Computed values

At the hybrid DFT (HSE06) level, negative charge carriers (e⁻) in SmOBr (space group P4/nmm, No. 129) shows a S (900 K, doping 1e+18 cm⁻³) of -680 μV K⁻¹, a S (900 K, doping 1e+19 cm⁻³) of -484 μV K⁻¹, a S (900 K, doping 1e+20 cm⁻³) of -304 μV K⁻¹ and a S (900 K, doping 1e+21 cm⁻³) of -184 μV K⁻¹.
According to HSE06 + spin-orbit coupling, Ga$_2$CuAgSe$_4$ (space group I$\bar{4}$, No. 82) has an undoped Seebeck coefficient at 900 K in the density-of-states scattering model of -709 μV K⁻¹.
At the DFT (r2SCAN) level, Ni$_3$Rb$_2$S$_4$ (space group Fmmm, No. 69) shows a square root of the a-axis mean-square displacement of Rb at 298 K of 0.138 Å, a root-mean-square displacement of rubidium atoms along b at 298 K of 0.146 Å, a 298 K rms displacement ⟨u_c²⟩^(1/2) of rubidium atoms of 0.159 Å, a square root of the a-axis mean-square displacement of Ni at 298 K of 0.103 Å, a root-mean-square displacement of nickel atoms along b at 298 K of 0.103 Å and a 298 K rms displacement ⟨u_c²⟩^(1/2) of nickel atoms of 0.128 Å.
At the DFT (r2SCAN) level, wurtzite BeSe shows a single-crystal elastic constant C11 of 161 GPa, a single-crystal elastic constant C12 of 46.1 GPa, a single-crystal elastic constant C13 of 29.4 GPa, a single-crystal elastic constant C33 of 185 GPa and a single-crystal elastic constant C44 of 47.1 GPa.
According to DFT (r2SCAN), CaSiN2 (space group Pbca) has a gravimetric heat capacity at constant volume (298 K) of 0.687 J/g·K.
According to HSE06 + spin-orbit coupling, SnLa$_2$S$_5$ (space group Pbam, No. 55) has an intrinsic electron or hole concentration at 300 K of 9.2e+13 per cm³, an intrinsic electron or hole concentration at 600 K of 9.6e+16 per cm³ and an intrinsic electron or hole concentration at 900 K of 1.4e+18 per cm³.
At the DFT (r2SCAN) level, CaPd5 (space group P6/mmm) shows a plasma frequency ω$_p$ of 5.0 eV, a root-mean-square Fermi velocity of 0.45 ×10⁶ m/s, a spin-summed Fermi-level DOS of 0.87 per eV per atom, a λ of 0.44, an electron–phonon transport coupling constant λ$_{tr}$ of 0.46 and a phonon energy at which the cumulative transport electron-phonon coupling reaches half its total of 10 meV.
According to DFT (r2SCAN), ZnS (space group P3m1, No. 156) (600 K) has a cubic anharmonicity of the forces at classical thermal amplitudes as a percentage of the harmonic term of 29, a four-phonon percentage of the total scattering rate of heat-carrying phonons of 31 and a percentage of κ$_{lat}$ carried by phonon coherences of 6.
According to DFT (r2SCAN), SrLaAl3O7 (space group Cmm2) has a mean on-site interatomic force constant (IFC) for Sr of 115 N/m, a mean on-site interatomic force constant (IFC) for La of 187 N/m, a mean on-site interatomic force constant (IFC) for Al of 470 N/m and a mean on-site interatomic force constant (IFC) for O of 251 N/m.
According to HSE06 + spin-orbit coupling, holes in the valence band of PtSiSb (space group Pbca, No. 61) has a S (300 K, doping 1e+18 cm⁻³) of 487 μV K⁻¹, a S (300 K, doping 1e+19 cm⁻³) of 296 μV K⁻¹, a S (300 K, doping 1e+20 cm⁻³) of 144 μV K⁻¹ and a S (300 K, doping 1e+21 cm⁻³) of 43 μV K⁻¹.
According to DFT (r2SCAN), ordered Mg$_{0.5}$Zn$_{0.5}$O (space group I$\bar{4}$2d, No. 122) (300 K) has a κ$_{ph}$ ∥ a of 29 W m⁻¹ K⁻¹, a lattice contribution to the b-axis thermal conductivity of 29 W m⁻¹ K⁻¹ and a lattice thermal conductivity along [001] of 31 W m⁻¹ K⁻¹.
At the r²SCAN + spin-orbit coupling level, holes in ScTaO4 (space group Pnc2) shows a S (300 K, doping 1e+18 cm⁻³) of 744 μV K⁻¹, a S (300 K, doping 1e+19 cm⁻³) of 547 μV K⁻¹, a S (300 K, doping 1e+20 cm⁻³) of 352 μV K⁻¹ and a S (300 K, doping 1e+21 cm⁻³) of 176 μV K⁻¹.
At the r²SCAN+rVV10 level, BiSnBa$_2$As (space group P2$_1$/m, No. 11) shows a phonon band center of 91 cm⁻¹, a Θ$_D$ from the first moment of the phonon DOS of 175 K, a maximum phonon gap of 58 cm⁻¹, a zero-point energy correction of 16.9 meV atom⁻¹ and a gravimetric heat capacity at constant volume (298 K) of 0.180 J/g·K.
According to r²SCAN+rVV10, PbNa$_2$I$_4$ (space group Cmmm, No. 65) has a √⟨u²⟩ per Cartesian component for Na at 0 K of 0.080 Å, a √⟨u²⟩ per Cartesian component for Pb at 0 K of 0.043 Å and a √⟨u²⟩ per Cartesian component for I at 0 K of 0.049 Å.
According to DFT (r2SCAN), VNa$_3$OS$_3$ (space group Pnma, No. 62) has a high-frequency relative permittivity of 3.83, a vibrational part of the static dielectric constant of 4.26, a RI of 1.96, a n$_{max}$ − n$_{min}$ of 0.249, an optical reflectivity at photon energies below E$_g$ of 0.105 and an electronic polarizability α$_e$ of 19.5 Å³ per formula unit.
At the r²SCAN+rVV10 level, InCdSbSe (space group R3m, No. 160) shows a calculated band gap of 0.11 eV.